{"formula": "Sr₂ZnF₆", "sg": "Cmce, orthorhombic", "case": "(011) surface, terminated by ZnF₂ (out of Zn₂F₆), with a half layer of Sr, 3 F, a half layer of Sr and Zn₂F₆ beneath, from the bulk band edges", "xc": "hybrid DFT (HSE06)", "IP [eV]": 7.99}
{"formula": "C₂H₅CdN₃O₅S", "sg": "P-1, triclinic", "case": "(110) surface, H-terminated, with H, H, H, O, O, CN and H beneath, from the bulk band edges", "xc": "r²SCAN+rVV10", "IP [eV]": 6.86}
{"formula": "MgCd₂S₃", "sg": "Cmc2₁, orthorhombic", "case": "(110) surface, MgCdS₂-terminated, with Cd₂S₂ beneath, from the bulk band edges", "xc": "hybrid DFT (HSE06)", "IP [eV]": 6.87}
{"formula": "BaPd₂Se₄", "sg": "P2₁/m, monoclinic", "case": "(201) surface, terminated by 3 Se, with BaPdSe beneath, from the bulk band edges", "xc": "hybrid DFT (HSE06)", "IP [eV]": 5.60}
{"formula": "anti-Ruddlesden-Popper Ba₄Sb₂O", "sg": "I4/mmm, tetragonal", "case": "(103) surface, terminated by a half layer of Ba, with Sb beneath, from the bulk band edges", "xc": "hybrid DFT (HSE06)", "IP [eV]": 2.05}
{"formula": "Ag3Sn2Ge3P6", "sg": "I-43m", "case": "(110) surface, ending in half a plane of Ag over Ge2P3, from the bulk band edges", "xc": "hybrid DFT (HSE06)", "IP [eV]": 5.10}
{"formula": "Ag₂InGaO₄", "sg": "P-3m1, trigonal", "case": "(11-20) surface, Ag₂InGaO₄-terminated, with Ag₂InGaO₄ beneath, from the bulk band edges", "xc": "DFT (r2SCAN)", "IP [eV]": 5.26}
{"formula": "Sr₃MoO₆", "sg": "R-3, rhombohedral", "case": "(01-12) surface, Sr-terminated, with 2 O and Sr beneath, from the bulk band edges", "xc": "hybrid DFT (HSE06)", "IP [eV]": 5.10}